DFT results

N2 adsorbed on Rh(111) already carrying 7.0 Cl adatoms per square nanometre, 1.01 nm² cell; rev-vdW-DF2; net adsorbate charge (Bader partitioning of the electron density) -0.01 e; work function change upon adsorption, ΔΦ 0.00 eV; wavenumber of the stiffest harmonic adsorbate mode 2349 cm-1
CCHCHCCCHO adsorbed on the Mo(111) surface; rev-vdW-DF2; net adsorbate charge (Bader partitioning of the electron density) -2.92 e; adsorbate-induced work function change, one adsorbate per 1.2 nm² -0.17 eV; wavenumber of the stiffest harmonic adsorbate mode 2993 cm-1
Cr(CO)6 adsorbed on bare RuAl(110), coverage 1.00 per nm², intact; r²SCAN+rVV10 (remark: at best metastable, as a reacted form is lower in r2SCAN+rVV10); Bader net charge on the adsorbed molecule or its fragments -2.77 e; adsorption-induced work function change 1.00 eV
Al(Me-amd)(CH3) adsorbed on Ru(10-11), Me-amd: N,N'-dimethylacetamidinate; rev-vdW-DF2; net adsorbate charge (Bader partitioning of the electron density) 0.39 e; adsorbate-induced work function change, one adsorbate per 0.93 nm² -1.12 eV; wavenumber of the stiffest harmonic adsorbate mode 3029 cm-1
HCOO adsorbed on Ir(111) precovered with 11.6 F per nm², 1.03 nm² cell; rev-vdW-DF2; net adsorbate charge (Bader partitioning of the electron density) -0.24 e; work function change upon adsorption, ΔΦ -0.65 eV; wavenumber of the stiffest harmonic adsorbate mode 3036 cm-1
Hf(OMe)4 adsorbed on dried amorphous SiO2, with strained, exposed Si and 1.4 free OH per nm², coverage 0.69 per nm², intact; r²SCAN+rVV10 (remark: one small patch, and a learned potential made the glass; the surface is metastable, as it has a lower form; at best metastable, as a reacted form is lower in r2SCAN+rVV10); Bader net charge on the adsorbed molecule or its fragments -0.06 e; VL shift upon adsorption -1.24 eV
GeCl4 adsorbed on fluorinated α-Al2O3(0001), with 15.3 bridging F per nm², coverage 0.73 per nm², intact; r²SCAN+rVV10; Bader net charge on the adsorbed molecule or its fragments 0.02 e; VL shift upon adsorption 0.01 eV
XeF2/anatase TiO2(101) adsorption system with a bare substrate, coverage 0.86 per nm², intact; r²SCAN+rVV10 (remark: at best metastable, as a reacted form is lower in r2SCAN+rVV10); Bader net charge on the adsorbed molecule or its fragments 0.03 e; VL shift upon adsorption -0.44 eV
SiH2I adsorbate on NbSi2(10-12), Si-terminated; rev-vdW-DF2 (remark: a bond is so stretched that an adsorbate may be little more than its pieces); net adsorbate charge (Bader partitioning of the electron density) -0.58 e; adsorbate-induced work function change, one adsorbate per 1.53 nm² -0.14 eV; wavenumber of the stiffest harmonic adsorbate mode 2123 cm-1
EtCOOH adsorbed on TiN(111), with a full layer of O in the places of the next N, and H on one O in three, coverage 1.08 per nm², intact; r²SCAN+rVV10 (remark: an idealized termination); Bader net charge on the adsorbed molecule or its fragments -0.01 e; adsorption-induced work function change 0.03 eV